DFT results

rhombohedral NaCsH$_{2}$ (R3m, No. 160) was studied in hybrid DFT (HSE06) (remark: doubtful), where its m$_{h}$* (harmonic average over directions) equals 0.882 m₀.
Within DFT (r2SCAN), monoclinic In$_{3}$Tl$_{2}$Br$_{3}$I$_{2}$ (C2/m, No. 12) is found to have a m$_{h}$* (harmonic average over directions) of 0.388 m₀, a highest Γ-point phonon frequency of the simulation cell of 91.53 cm⁻¹ and a mixing enthalpy with respect to C2/m Tl$_{5}$Br$_{3}$I$_{2}$ and C2/m In$_{5}$Br$_{3}$I$_{2}$ of 0.665 meV atom⁻¹.
Within DFT (PBEsol), RaSnCl5F (Cm) (remark: doubtful) is found to have a m$_{h}$* (harmonic average over directions) of 1.788 m₀.
Within DFT (PBEsol), LiYS2 (R3m) is found to have a m$_{h}$* (harmonic average over directions) of 0.573 m₀.
tetragonal HfSr$_{2}$S$_{4}$ (I4/mmm, No. 139) was studied in DFT (r2SCAN), where its m$_{h}$* (harmonic average over directions) equals 0.801 m₀ and its median energy of optical excitations equals 5.301 eV.
rhombohedral AlSc$_{3}$O$_{6}$ (R$\bar{3}$, No. 148) was studied in DFT (PBEsol), where its m$_{h}$* (harmonic average over directions) equals 1.982 m₀, its Voigt–Reuss–Hill shear modulus equals 90.58 GPa, its Young's modulus E in the Hill approximation equals 234.3 GPa, its c$_{11}$ equals 332.8 GPa and its c$_{12}$ equals 112.6 GPa.
monoclinic ScPO$_{4}$ (scandium phosphate) (P2$_{1}$/c, No. 14) was studied in MGGAC, where its m$_{h}$* (harmonic average over directions) equals 1.209 m₀.
tetragonal PbLi$_{2}$GeSe$_{4}$ (I$\bar{4}$2m, No. 121) was studied in DFT (PBEsol), where its m$_{h}$* (harmonic average over directions) equals 0.495 m₀, its Voigt–Reuss–Hill shear modulus equals 17.51 GPa, its Young's modulus E in the Hill approximation equals 45.81 GPa, its c$_{11}$ equals 71.12 GPa and its c$_{12}$ equals 27.88 GPa.